Simulation summary

When Hf5Cd2Sn3B6 in P3m1 is calculated with DFT (r2SCAN), the enthalpy of formation is -0.7 eV per atom. When BaAsSe3 in P2_1/c, monoclinic is calculated with r2SCAN+rVV10, the enthalpy of formation is -1.1 eV per atom. When NiGeTe in P2_1/c, monoclinic is calculated with DFT (PBEsol), the enthalpy of formation is -0.2 eV per atom. We ran r2SCAN+rVV10 on LiSb2AsO8 in Cmmm, orthorhombic and found that its enthalpy of formation is -1.6 eV per atom. When NaYIn2Br6 in P21/c is calculated with DFT (PBE), the enthalpy of formation is -1.4 eV per atom. When GaGe14VO32 in Cm, monoclinic is calculated with r2SCAN+rVV10, the enthalpy of formation is -1.9 eV per atom. When Ba3SrMg2Te2O12 in R3m, rhombohedral is calculated with hybrid DFT (HSE06), the enthalpy of formation is -2.3 eV per atom. When Pb3Br2F4 in I4/mmm, tetragonal is calculated with DFT (r2SCAN), the enthalpy of formation is -2.1 eV per atom. We ran DFT (r2SCAN) on sodium hydride in Fm-3m, cubic and found that its enthalpy of formation is -0.3 eV per atom. As measured, NaH (Fm-3m) has a formation enthalpy of -56.28 kJ/mol (298 K). When KNiAs in Pnma is calculated with DFT (r2SCAN), the enthalpy of formation is -0.4 eV per atom. We ran DFT (r2SCAN) on Ac2PtAs in P4/mmm, tetragonal and found that its enthalpy of formation is -1.4 eV per atom. When Lu3CoGa5 in P-62m, hexagonal is calculated with DFT (r2SCAN), the enthalpy of formation is -0.6 eV per atom. We ran DFT (PBE) on CsRu2Se2 in I4/mmm and found that its enthalpy of formation is -0.4 eV per atom. When Ce2N2Te in I4/mmm, tetragonal is calculated with DFT (r2SCAN), the enthalpy of formation is -1.8 eV per atom. When Cu2GeI4 in P2/m, monoclinic is calculated with optB86b-vdW, the enthalpy of formation is -0.2 eV per atom. When KIO3 in R3c is calculated with DFT (r2SCAN), the enthalpy of formation is -1.0 eV per atom. In experiments on KIO3 (P1), the formation enthalpy is -121.69 kcal/mol (298 K).